DFT results

Within HSE06, Au on Bi's site in Aurivillius-phase SrBi2Ta2O9 in Cmc21 (remark: spin-orbit coupling matters here, and is left out; less sure for a partly filled d or f shell; the host's gap is unsure) is found to have a transition level above valence band (0/-2) of 2.49 eV and a transition level below conduction band (0/-2) of 1.27 eV.
a lone Al adatom on free-standing phosphorene-like (puckered) monolayer SnSe was studied in dielectric-dependent range-separated hybrid r2SCAN (remark: such values missed their lab check), where its transition level above valence band (+2/+1) equals 0.21 eV, its transition level below conduction band (+2/+1) equals 1.98 eV, its transition level relative to the vacuum level (+2/+1) equals -4.87 eV, its transition level above valence band (+1/-1) equals 1.49 eV, its transition level below conduction band (+1/-1) equals 0.70 eV and its transition level relative to the vacuum level (+1/-1) equals -3.59 eV.
A defect pair of F replacing O and P replacing Si in HfSiO₄ in I4₁/amd, No. 141 (ground-state configuration in each charge state) was studied in r2SCAN (remark: the pair may not be bound; not checked against measurements), where its transition level above valence band (+2/0) equals 2.99 eV, its pressure coefficient of the transition level's height above the valence band (+2/0) equals 3 meV/GPa and its pressure coefficient of the transition level's depth below the conduction band (+2/0) equals 22 meV/GPa.
A N interstitial in baddeleyite (ZrO₂) (net magnetization 1 μB (q = +2), 0 μB (q = +1)) was studied in HSE06, where its transition level above valence band (+2/+1) equals 2.14 eV and its transition level below conduction band (+2/+1) equals 3.15 eV.